DFT results

| crystal | symmetry | system | functional | remark | result |
|---|---|---|---|---|---|
| N3Cl (chlorine azide) | Cmc21, no. 36 | at 1 GPa | HSE06+D3 | - | longest center-to-vertex distance in the Cl coordination polyhedron 1.717 Å; volume change -9.939 % |
| C5H14ClN3 | P21/c | - | HSE06+D3 | doubtful: two programs disagree under rVV10 | longest center-to-vertex distance in the Cl coordination polyhedron 2.311 Å |
| C3H9ClSi | P21/m | at 1.5 GPa | HSE06+D3 | - | longest center-to-vertex distance in the Cl coordination polyhedron 2.097 Å; volume change -12.47 % |
| C16H11ClO | P1, no. 1 | -0.5% biaxial strain in the (001) plane | r2SCAN+D3(BJ) | - | longest center-to-vertex distance in the Cl coordination polyhedron 1.735 Å; out-of-plane strain ε⊥ for the (001) orientation 0.447 % |
| C16H4Cl4N4 | P-1, no. 2 | at 0.5 GPa | HSE06+D3 | - | longest center-to-vertex distance in the Cl coordination polyhedron 1.703 Å; volume change -4.401 % |
| VClBr3 | Pmn21 | at 1.5 GPa | r2SCAN+D3(BJ) | - | longest center-to-vertex distance in the Cl coordination polyhedron 2.134 Å; volume change -11.12 % |
| CH2ClI | Pna21 | at 2 GPa | r2SCAN+D3(BJ) | - | longest center-to-vertex distance in the Cl coordination polyhedron 1.764 Å; volume change -14.40 % |
| C8H2Cl4O4 | C2/m | at 3 GPa | HSE06+D3 | - | longest center-to-vertex distance in the Cl coordination polyhedron 1.692 Å; volume change -17.93 % |
| C10H6Cl2N2O4 | P-1, no. 2 | +2% biaxial strain in the (001) plane | r2SCAN+D3(BJ) | - | longest center-to-vertex distance in the Cl coordination polyhedron 1.724 Å |
| C2Cl4N3P | Cmcm, no. 63 | -3% uniaxial strain along [001] | HSE06+D3 | - | longest center-to-vertex distance in the Cl coordination polyhedron 1.962 Å; strain averaged over the two transverse directions 0.263 % |
| C18H4Cl4N4S4 | P-1, no. 2 | at 0.5 GPa | HSE06+D3 | - | longest center-to-vertex distance in the Cl coordination polyhedron 1.707 Å; volume change -4.028 % |
| CCl3F3Si | C2/m, no. 12 | +0.8% uniaxial strain along [100] | HSE06+D3 | - | longest center-to-vertex distance in the Cl coordination polyhedron 2.010 Å |